DFT results

crystal & symmetry & method & result \\
\hline
CoAgAl$_2$ & Cmme, orthorhombic & MACE-MPA-0 (machine-learned potential) & highest Gamma-point phonon wavenumber of the calculated cell 389.9 cm⁻¹ \\
LaSn$_2$O$_6$ & I-42m, tetragonal & MACE-MPA-0 (machine-learned potential) & highest Gamma-point phonon wavenumber of the calculated cell 683.4 cm⁻¹ \\
La7YHf6 & Amm2 & PET-OMAD-S (machine-learned potential) & highest Gamma-point phonon wavenumber of the calculated cell 128.7 cm⁻¹; enthalpy of mixing ΔH$_{mix}$ from the I4/mmm end members Y$_4$Hf$_3$ and La$_4$Hf$_3$ 8.604 meV per atom \\
ordered Mg$_{0.75}$Hg$_{0.25}$Se & P-43m, cubic & PBEsol & highest Gamma-point phonon wavenumber of the calculated cell 294.1 cm⁻¹; ν$_H$ 0.363; longitudinal sound velocity v$_l$ (polycrystalline) 3.861 km s⁻¹; aggregate shear-wave velocity V$_S$ 1.793 km s⁻¹; Θ$_D$ (elastic) 200.8 K \\
SrAsO$_3$ & C2/m, monoclinic & SevenNet-l3i5 (machine-learned potential) & highest Gamma-point phonon wavenumber of the calculated cell 616.1 cm⁻¹ \\
Hg$_8$S$_6$TeSe & Pm, monoclinic & PET-OMat-S (machine-learned potential) & highest Gamma-point phonon wavenumber of the calculated cell 251.7 cm⁻¹; enthalpy of mixing ΔH$_{mix}$ from the Pmn21 end members Hg$_4$S$_3$Se and Hg$_4$S$_3$Te 1.436 meV per atom \\
NbCr$_6$Sn$_5$Ge & P-6m2, hexagonal & MACE-MPA-0 (machine-learned potential) & highest Gamma-point phonon wavenumber of the calculated cell 207.7 cm⁻¹ \\
MoW3Pt4 & Fmm2 & EAM (force field) & highest Gamma-point phonon wavenumber of the calculated cell 177.5 cm⁻¹; enthalpy of mixing ΔH$_{mix}$ from the Pmma end members MoPt and WPt -2.087 meV per atom \\
ordered MnAl$_{0.5}$Ga$_{2.5}$ & C222, orthorhombic & SevenNet-0 (machine-learned potential) & highest Gamma-point phonon wavenumber of the calculated cell 257.3 cm⁻¹; enthalpy of mixing ΔH$_{mix}$ from the I4/mmm end members MnAl$_3$ and MnGa$_3$ -4.759 meV per atom \\
SiGe7 & Amm2 & PET-MAD-S 1.6 (machine-learned potential) & highest Gamma-point phonon wavenumber of the calculated cell 390.0 cm⁻¹; enthalpy of mixing ΔH$_{mix}$ with respect to pure I4/mmm silicon and I4/mmm germanium 3.495 meV per atom \\
Be$_4$SeO$_7$ & R3, rhombohedral & PBEsol & highest Gamma-point phonon wavenumber of the calculated cell 817.7 cm⁻¹ \\
PbSn$_3$Te$_3$Se & Amm2, orthorhombic & PBEsol & highest Gamma-point phonon wavenumber of the calculated cell 127.5 cm⁻¹ \\